DFT results

formula  space group  system  method  remark  result
rhombohedral Ir4Ni  No. 166  under biaxial strain of -2% in the (0001) plane  DFT-r2SCAN  -  atomic volume 13.2 A^3/atom
Pb5C4Ge  I-4  -  r2SCAN+rVV10  -  calculated band gap 0.00 eV
trigonal AgSnGaF6  No. 149  at 20 GPa  DFT-PBEsol  -  lowest optical phonon frequency at Γ (imaginary shown as negative) -144.2 cm⁻¹; orientationally averaged electronic relative permittivity ε_r,∞ 3.951; mean long-wavelength refractive index 1.988
Ni5Al3  Cmmm  -  DFT-PBEsol  -  electron-phonon interaction constant lambda 0.141; 300 K electron mean free path 14.07 nm
AlClBr2  P1  -  PET-MAD-S 1.6+D3(BJ) (machine-learned potential)  -  atomic volume 25.5 A^3/atom
Sc3GaPb  Pm-3m  -  DFT (LDA)  -  atomic volume 24.0 A^3/atom
tetragonal LuVSe4  No. 88  -  DFT-PBEsol  -  atomic volume 23.5 A^3/atom
monoclinic La3Y2Si2O12  No. 12  -  BEEF-vdW  doubtful: it includes the strain energy of another functional's geometry  mixing energy relative to Y5Si2O12 and La5Si2O12 in the C2/m structure 0.250 meV/atom
TiCrC2  R3m  -  SevenNet-0 (machine-learned potential)  without LO-TO splitting  top zone-centre optical mode 822 cm⁻¹
SnGeMoSiO6  R3  -  rVV10  -  compression modulus 49 GPa
orthorhombic As2OS2  No. 36  -  r2SCAN+D3(BJ)  -  calculated band gap 1.46 eV
orthorhombic Sc4Pd4Ag3Au  No. 44  -  DFT-r2SCAN  -  average distance from Au to its 10 nearest neighbors 2.887 Å